DFT results

We ran PBEsol on BaCoLa2 [#166] and found that its cell volume per atom is 34.7 Å3/atom.
We ran r2SCAN on a neutral Sb vacancy (V(Sb)) in AuBaSb [#194] (24-atom cell, μ_i = μ_i(pure element)) and found that its defect formation energy is 2.79 eV.
When K substituting for Zr in reidite (ZrSiO4) [I41/a] (1 in 4) is calculated with LDA (remark: doubtful: it includes the strain energy of another functional's geometry), the ΔE_sub is 13.15 eV.
When a neutral Au vacancy (V(Au)) in AuRh3Y4 [#123] (calculated in a cell of 32 atoms) is calculated with HSE06, the DOS near E_F (about ±0.4 eV) is 0.465 states/eV per atom.
When Al2GeNi2Ta [#139] is calculated with optB88-vdW (remark: doubtful: it includes the strain energy of another functional's geometry), the TaNi2Al3–TaNi2Ge3 mixing energy (P4/mmm endmembers as reference) is -29.17 meV per atom.
When the (010) Cd2Mg2STe3 surface [#8] (11.1-Å-thick slab) is calculated with HSE06, the surface energy γ is 0.29 J/m^2.
We ran PBEsol on the (100) CoGdSi3 surface [#107] (6.0-Å-thick slab) and found that its nearest-neighbor distance averaged over all atoms is 2.364 angstrom, its slab thickness between the outermost nuclei is 4.204 angstrom and its shortest interatomic contact is 2.175 angstrom.
We ran HISS on Sr2CoTaO6 [Fm-3m] (remark: doubtful: the cells may be in different spin or electronic states, so their differences needn't come from the stated change) and found that its calculated E_LUMO − E_HOMO is 4.863 eV.
We ran PBEsol+D3 on Mg2HgZn2Se5 [I-4m2] (remark: doubtful: it includes the strain energy of another functional's geometry) and found that its ΔH_f is -0.74 eV/atom.
When the (110) IrPtRh2 surface [#123] (9.6-Å-thick slab) is calculated with TM, the DOS near E_F (about ±0.2 eV) is 1.434 states/eV per atom.
We ran PBEsol+DMFT on CaGa2Nd2Ni4 [#12] (remark: 4f levels left out) and found that its calculated bandgap is 0.00 eV.
When Ag3CuLa2Sn4 [#115] is calculated with r2SCAN, the DOS near E_F (about ±0.4 eV) is 0.357 states/eV per atom.